We ran PBEsol on the band of the rock of CH3 bonded to Si (the highest in wavenumber of 3 such; 3 modes per cell) at the reacting site after the step O-H* + SiMe3(NMe2) → O-SiMe3* + HNMe2 on α-quartz SiO2(10-10) covered with vicinal silanols at a density of 7.6 nm⁻² (simulation cell of 1.3 nm²) (remark: not checked against measurements; the product may have lower forms; rough, from few k-points) and found that its integrated IR absorption intensity per cell, summed over both in-plane polarisations is 370 km/mol. When Si migration by the vacancy mechanism in TiSi2 in Cmcm (self-diffusion, axes a < c < b) is calculated with PBEsol on r²SCAN geometries (remark: not checked against measurements; activation energies built on it missed their lab check), the migration barrier within the (010) plane is 0.71 eV and the upper limit on the migration energy for diffusion in all three dimensions is 1.70 eV. When a vacuum-separated HfO2 (001) slab containing 6 cation planes and constructed from the tetragonal structure (space group P42/nmc) (planes indexed using lattice constants 3.6, 3.6, 5.2 Å, after adsorption of 2 H2O on each face of the 25 Å² cell) is calculated with r²SCAN+rVV10 (remark: not checked against measurements; the film left that phase as it relaxed, and what it became depends on the search), the magnitude of the excess stress σ_xy per face (x along the 5.04 Å cell edge) is 0.91 N/m. When an N atom (bonded to 2 C and Hf) of intact adsorbed Hf(NEtMe)4 on bare (010) surface of NiSi (space group Pnma, b < a and b < c) (adsorbate coverage of 0.44 per nm²) is calculated with r²SCAN+rVV10 (remark: the thin slab distorts; the surface is metastable, as it has a lower form), the interatomic distance between bonded N and C atoms is 1.46 Å, the interatomic distance between bonded N and Hf atoms is 2.06 Å and the Δz above the uppermost heavy atom of the adsorbate-free surface is 4.3 Å. We ran optB88-vdW//rev-vdW-DF2 on cyclo[C(CH3)(CHC(CH3)(O))OSi] adsorbed on Rh(100) (remark: the same calculation in rev-vdW-DF2 missed its lab check) and found that its formation energy relative to CH4(g), H2O(g), SiH4(g) and H2(g) is 1.18 eV. When one Pb atom on free-standing monolayer 1H-MoSe2 with a vacancy of one Mo and three of its Se neighbours (cut from the upper face) (where it lands from above, in a periodic sheet of 77 atoms) is calculated with r²SCAN+rVV10, the HOMO energy relative to the vacuum level on the atom's side is -5.02 eV and the LUMO energy relative to the vacuum level on the atom's side is -4.59 eV. We ran r²SCAN ΔSCF on the nearest metal to an H on metal at an O vacancy holding one H (charge -1; with two electrons trapped on metals) in amorphous oxide with a metal composition of In:Ga:Zn = 3:2:1 (remark: not checked against measurements; a learned potential made the glass; without the cell's charged background, about 0.2 eV higher per unit of positive charge; most sites may ionize in a larger cell; some sites include a lasting rearrangement of the glass; most sites are probably less stable than at charge +1) and found that its In 3d XPS binding-energy shift from the element's average in the defect-free film (lowest of 12 sites occupied by In) is -0.37 eV, its In 3d core-level shift (CLS) from the mean In 3d BE of the defect-free film, maximum across the 12 sites that are In is 0.55 eV, its In 3d core-level shift (CLS) from the mean In 3d binding energy of the defect-free film, averaged over the 9 sites with 4 O and 1 H nearest neighbours is -0.07 eV, its In 3d core-level shift (CLS) from the mean In 3d binding energy of the defect-free film, averaged over the 3 sites with 5 O and 1 H nearest neighbours is -0.28 eV, its average Zn 2p chemical shift at 4 zinc sites from the mean zinc binding energy in the defect-free film is -0.01 eV and its Zn 2p XPS binding-energy shift from the element's average in the defect-free film (lowest of 4 sites occupied by Zn) is -0.39 eV. We ran rev-vdW-DF2 on the band of the antisymmetric N-H stretch of weakly hydrogen-bonded NH2 bonded to Hf and Si (one mode per cell) at the reacting site before the step N-H* + N-HfCl3* → (N)2HfCl2* + HCl (earlier: HfCl4 binds at N-H and loses Cl as HCl) on β-phase Si3N4 (0001) surface with areal densities of 6.0 NH2/nm² and 6.0 NH/nm² (simulation cell of 1.5 nm²) and found that its mean bond distance of the stretching bonds is 1.023 Å. We ran HSE06 on r²SCAN+rVV10 geometries on polar orthorhombic (Pca21) HfO2 with Gd on 6.25% of the cation sites and compensating vacancies on 1.56% of the O sites ((001) film at +1% biaxial strain, one quasi-random Hf30Gd2O63 cell, lowest unconstrained path found for polarization reversal in 32 formula units) (remark: 4f levels left out) and found that its calculated energy gap (at the transition state) is 5.26 eV. When Ni(Al) in AlN (charge state -1, 2 unpaired electrons, free-carrier scattering neglected, defect concentration 1 × 10²⁰ cm⁻³) is calculated with r²SCAN + T-matrix and Boltzmann transport (remark: this method missed its lab check on dopants that give free carriers; the defect's scattering is probably a little low; leaves out scattering by the defect's spin or reorientation), the mode-averaged phonon-defect scattering rate at 2 THz with only the interatomic force constants (IFCs) perturbed is 1.8 ns⁻¹, the mode-averaged phonon-defect scattering rate at 3 THz with only the interatomic force constants (IFCs) perturbed is 14 ns⁻¹, the mode-averaged phonon-defect scattering rate at 4 THz with only the interatomic force constants (IFCs) perturbed is 86 ns⁻¹, the mode-averaged phonon-defect scattering rate at 6 THz with only the interatomic force constants (IFCs) perturbed is 100 ns⁻¹, the mode-averaged phonon-defect scattering rate at 8 THz with only the interatomic force constants (IFCs) perturbed is 89 ns⁻¹ and the mode-averaged phonon-defect scattering rate at 12 THz with only the interatomic force constants (IFCs) perturbed is 70 ns⁻¹. We ran DD-r²SCAN on the (V(O) + C(O)) complex in beta-Ga2O3 in C2/m, monoclinic (first O site 3-coordinate by Ga, mean 1.91 Å, second O site 4-coordinate by Ga, mean 2.01 Å, spin-only moments 1 μB (charge -1) and 0 μB (charge -2), charge -2 in a higher-lying local minimum) (remark: one charge is never the lowest (negative U); the host also self-traps holes; such values missed their lab check) and found that its vertical emission energy for radiative capture of a hole by the defect in charge state -2 is 3.58 eV. When the (N(O) + Ga(Hf)) complex in HfZrO4 in Pc, monoclinic (polar orthorhombic phase, Hf and Zr in alternate (001) planes, charge -1, spin 1/2, on the O site with 2 Hf and 1 Zr at a mean 2.11 Å, about C1 symmetry, nucleus: O with 2 Zr at 2.05 to 2.15 Å and 1 Hf at 2.13 Å, 2.86 Å from the atom with the most spin) is calculated with r²SCAN on HSE06 geometries (remark: this charge is never the stable one; in a test radical the isotropic part was over 25% off the all-electron value), the ¹⁷O hyperfine coupling (A_xx + A_yy + A_zz)/3 is -9.42 MHz and the ¹⁷O dipolar hyperfine coupling T (A∥ = a_iso + 2T) is -3.89 MHz.